Crystal & Space group & Method & Density of states within about 0.4 eV of the Fermi level [states/eV per atom] & Energy of mixing from Pt3Ge2 and Pt3Si2 in the Cmcm structure [meV/atom] \\
\hline
Pt6SiGe3 & C2/m & HISS & 0.268 & 5.322 \\